Simulation summary

r2SCAN on HSE06 geometries gives Hf on Al's site next to Zr on Al's site in wurtzite AlN (P63mc) (charge -1, spin 1/2, about Cs symmetry, nucleus: Al with 4 N at 1.83 to 1.90 Å, 3.22 Å from the atom with the most spin, mean of 2 alike) (remark: the isotropic part lacks core polarization) a ²⁷Al isotropic hyperfine coupling constant of 25.1 MHz and an axial part b of the aluminum-27 hyperfine interaction (A∥ = A_iso + 2b) of 1.44 MHz.